AlScO$_{3}$ perovskite (space group #62), Pb$_{\mathrm{Sc}}$, 1 out of 8 by r2SCAN+rVV10 -> substitution energy E$_{sub}$ 8.33 eV
WC-type MoN (space group #187), Mg$_{\mathrm{Mo}}$, 1 out of 27 by DFT (LDA) (remark: doubtful: it includes the strain energy of another functional's geometry) -> substitution energy E$_{sub}$ -1.37 eV
Sb2SeTe2 (space group P-1), As substituting for Se (6-fold site), 1 in 6 by r2SCAN+D3(BJ) -> substitution energy E$_{sub}$ 1.00 eV
orthorhombic Rh$_{2}$UGe$_{2}$ (space group #67), Sn$_{\mathrm{Ge}}$ (5-fold site), 1 out of 12 by DFT-PBEsol (remark: not the ground state) -> substitution energy E$_{sub}$ 0.89 eV
orthorhombic MnCu$_{3}$La$_{2}$Ge$_{4}$ (space group #21), In$_{\mathrm{Ge}}$ (site 1 of 3), 1 out of 12 by DFT-PBEsol -> substitution energy E$_{sub}$ 0.59 eV
monoclinic Sn$_{2}$OF$_{5}$ (space group #12), P$_{\mathrm{O}}$, 1 out of 4 by DFT-PBEsol -> substitution energy E$_{sub}$ 5.05 eV
Sn6GeSi5 (space group Pm), Al substituting for Sn (site 3 of 6), 1 in 12 by DFT-r2SCAN -> substitution energy E$_{sub}$ 0.13 eV
tetragonal ordered Cd$_{0.5}$Zn$_{0.5}$Se (space group #122), Sb$_{\mathrm{Se}}$, 1 out of 16 by MACE-MPA-0+D3(BJ) (machine-learned potential) -> substitution energy E$_{sub}$ 1.90 eV
cubic Al$_{2}$Pd (space group #225), Ti$_{\mathrm{Al}}$, 1 out of 32 by DFT-PBEsol (remark: doubtful) -> substitution energy E$_{sub}$ 0.85 eV
tetragonal RuCaO$_{4}$ (space group #141), La$_{\mathrm{Ca}}$, 1 out of 6 by MACE-MPA-0 (machine-learned potential) -> substitution energy E$_{sub}$ -1.95 eV
tetragonal Sn$_{2}$Rh (space group #140), Ni$_{\mathrm{Sn}}$, 1 out of 16 by DFT-PBEsol (remark: doubtful) -> substitution energy E$_{sub}$ 1.51 eV
tetragonal ZrHfCN (space group #99), Nb$_{\mathrm{Zr}}$ (next to 2 C and 4 N), 1 out of 12 by PET-OMAD-S (machine-learned potential) -> substitution energy E$_{sub}$ 1.31 eV